{"compound": "Nb5TiB3", "space_group": "R3", "system": "on the lattice of TiNb5C3", "method": "DFT-r2SCAN", "density of states within about 0.2 eV of the Fermi energy [states/eV per atom]": 0.546}
{"compound": "AgHf", "space_group": "P4/nmm", "system": "+1.5% shear strain between [100] and [001]", "method": "DFT-r2SCAN", "density of states within about 0.2 eV of the Fermi energy [states/eV per atom]": 0.522, "⟨vF⟩ [10⁵ m/s]": 4.768, "total energy per atom referenced to zero strain [meV/atom]": 1.036, "shear stress τ [GPa]": 1.134}
{"compound": "SnZnTi6", "space_group": "P4/mmm", "system": "-1.5% biaxial strain in the (001) plane", "method": "DFT-r2SCAN", "remark": "doubtful: the average over energy may be far from the value at the Fermi level itself, and can even change the other way", "density of states within about 0.2 eV of the Fermi energy [states/eV per atom]": 1.002}
{"compound": "1T-PtSe2", "space_group": "P-3m1", "system": "+1% uniaxial strain along [11-20]", "method": "MN12-L", "density of states within about 0.2 eV of the Fermi energy [states/eV per atom]": 0.077}
{"compound": "Mn3N", "space_group": "P-6m2", "method": "DFT-PBEsol", "density of states within about 0.2 eV of the Fermi energy [states/eV per atom]": 0.675, "⟨vF⟩ [10⁵ m/s]": 3.350, "GH [GPa]": 214.4, "Young's modulus (Voigt–Reuss–Hill average) [GPa]": 531.8, "elastic tensor component C11 [GPa]": 619.4, "elastic tensor component C12 [GPa]": 191.4}
{"compound": "ZnIr2Sc3", "space_group": "P4/mmm", "method": "r2SCAN-L", "density of states within about 0.2 eV of the Fermi energy [states/eV per atom]": 0.364}
{"compound": "TiPt3Al5", "space_group": "Imm2", "method": "DFT (LDA)", "density of states within about 0.2 eV of the Fermi energy [states/eV per atom]": 0.598}
{"compound": "CoCa2O3", "space_group": "Immm", "method": "vdW-DF2", "density of states within about 0.2 eV of the Fermi energy [states/eV per atom]": 0.445, "degree of spin polarisation around EF [%]": -96.66, "largest single-site spin moment (m_max) [μ_B]": 0.879}